Simulation summary

Crystal  Symmetry  System  Theory  Remark  Result
amorphous Ga-Zn-O with Ga:Zn = 1:2  -  O atom (bonded to 1 Ga and 3 Zn; 2.63 Å from the defect) at an O vacancy (charge 0; the missing O was bonded to 1 Ga and 3 Zn; nearest metals Zn at 1.6 Å, Zn at 1.7 Å, Ga at 1.8 Å, Zn at 2.3 Å and Zn at 3.5 Å)  LAK on r²SCAN geometries  such values missed their lab check; a learned potential made the glass  quadrupole coupling C_Q of ¹⁷O 1.68 MHz
bare Ni(111)  -  ordered monolayer of the alkyne C10H18 (R-C≡CH → RCC* + ½ H2, R = octyl), 3.85 molecules per nm², 1 per cell  r²SCAN+rVV10 on rev-vdW-DF2 geometries  this kind of calculation missed its lab check; such changes were mostly too negative  change in work function on coating -1.29 eV
NH3* on I-precovered Mo(321), 6.3 I nm⁻²  -  slab area 1.11 × 10⁻¹⁴ cm² per cell  r²SCAN+rVV10//rev-vdW-DF2  the same calculation in rev-vdW-DF2 missed its lab check on clean surfaces  adsorption energy (negative if bound) -1.15 eV; change in adsorption energy from the clean surface (positive if weaker) 0.14 eV
In3AlAs4  P-43m  Er on In's site, an ordered alloy  r²SCAN+rVV10  -  Bader charge of the Er atom (defect charge 0) 1.72 e